| formula | system | method | bond length from B to the ligand's phosphoryl O [Å] | length of the shortest B–OH bond [Å] | longest B–O(hydroxo) distance [Å] |
|---|---|---|---|---|---|
| aqueous [B(HPO4)(OH)2]⁻ | trigonal planar, singlet, ligand bound by 1 phosphoryl O, protonated at phosphoryl O; ligand, in any protonation state: phosphate | B3LYP-D4/C-PCM with no outer waters | 1.391 | 1.362 | 1.367 |